According to HLE16, ZnBi₂F₈ [C2/m] has an electron effective mass m* of 1.43 m_0.
According to PBEsol, BaCa3Sb2O [I4mm] has a bulk elastic modulus of 41 GPa.
According to PBEsol, the (11-20) ordered Zr₀.₅Ti₀.₅C surface [R-3m] (4.8 Å film) has a WF of 3.70 eV.
At the r²SCAN level, HfTa₄Si₃ [I4/mcm] shows a ΔE_f of -0.57 eV/atom.
At the PBEsol level, the (10-10) YPo surface [Fm-3m] (6.3 Å film) shows a density of states N(E) averaged over approximately E_F ± 0.2 eV of 0.980 states/eV per atom.
At the DSH level, Cs substituting for Rb (10-fold site) in Rb5CoTeO2 [P4/mmm] (1 in 20) (remark: doubtful) shows a calculated largest gap near E_F of 1.542 eV.
According to r²SCAN, Ti₅MnIr₆ [P2/m] (remark: not the ground state) has a cell length a of 4.511 Å, a lattice parameter b of 5.871 Å and a lattice constant c of 6.790 Å.
At the PET-MAD-S 1.6 (machine-learned potential) level, Mg₂Pb₃S₃Se₂ [R-3m] shows a ΔE_f of -1.01 eV/atom.